Calculated properties

Calculations on NbSe2Br2 (space group P-1) with HSE06+D3 yield a magnetic moment of 0.0 Bohr magnetons per atom. With r2SCAN, we obtain for Be2NiS3 (space group P42/mmc) a magnetic moment of 0.0 Bohr magnetons per atom. Calculations on Al2O2ClF (space group Pmmn, #59) with r2SCAN+rVV10 yield a magnetic moment of 0.0 Bohr magnetons per atom. With r2SCAN+rVV10, we obtain for Ra2Ba3Br10 (space group Immm) a magnetic moment of 0.0 Bohr magnetons per atom. With r2SCAN, we obtain for Li2MgMn3N3 (space group P21/m, #11) a magnetic moment of 0.0 Bohr magnetons per atom. With r2SCAN+U, we obtain for CoAuO2 (space group P63/mmc, #194) a magnetic moment of 0.0 Bohr magnetons per atom. With r2SCAN+rVV10, we obtain for plumbous sulfate (PbSO4) (space group Cmcm, #63) a magnetic moment of 0.0 Bohr magnetons per atom. Calculations on TaRhSn (space group P63/mmc, #194) with r2SCAN yield a magnetic moment of 0.0 Bohr magnetons per atom. Calculations on palladium(III) chloride (PdCl3) (space group C2/m, #12) with r2SCAN+rVV10 yield a magnetic moment of 0.0 Bohr magnetons per atom. With r2SCAN, we obtain for Li2OsIr3 (space group P63/mmc, #194) a magnetic moment of 0.0 Bohr magnetons per atom. With r2SCAN, we obtain for TiAlSi (space group Cmcm) a magnetic moment of 0.0 Bohr magnetons per atom. Calculations on Ca3Y2Te6 (space group R-3m, #166) with r2SCAN+rVV10 yield a magnetic moment of 0.0 Bohr magnetons per atom. With r2SCAN, we obtain for ZrSnF6 (space group R-3, #148) a magnetic moment of 0.0 Bohr magnetons per atom. Calculations on La2Mg3Sb4 (space group P-3m1) with r2SCAN+rVV10 yield a magnetic moment of 0.0 Bohr magnetons per atom. With r2SCAN, we obtain for Ba2MgMoO6 (space group P-3m1) a magnetic moment of 0.0 Bohr magnetons per atom. With r2SCAN, we obtain for YPtZn2 (space group Pnma) a magnetic moment of 0.0 Bohr magnetons per atom. With r2SCAN, we obtain for Mg2NbNi3As3 (space group P3m1) a magnetic moment of 0.0 Bohr magnetons per atom. With r2SCAN+rVV10, we obtain for (H3O)Cl·H2O (space group Pm) a magnetic moment of 0.0 Bohr magnetons per atom. As measured, Fe2O3 (maghemite (γ)) has a saturation moment per atom of 0.5 μB. With HSE06, we obtain for Fe2O3 (space group Imma) a magnetic moment of 0.5 Bohr magnetons per atom. With HSE06, we obtain for lithium aluminium sulfate (LiAl(SO4)2) (space group C2/m, #12) a magnetic moment of 0.0 Bohr magnetons per atom. Calculations on europium tantalate (EuTaO4) (space group I41/a, #88) with r2SCAN (remark: the magnetic order is undecided) yield a magnetic moment of 0.0 Bohr magnetons per atom. With r2SCAN+U, we obtain for vanadyl molybdate (VMoO5) (space group P4/nmm, #129) a magnetic moment of 0.0 Bohr magnetons per atom. With r2SCAN, we obtain for HfZrCuP2 (space group P-3m1) a magnetic moment of 0.0 Bohr magnetons per atom. Calculations on Heusler ScAu2In with PBE yield a magnetic moment of 0.0 Bohr magnetons per atom.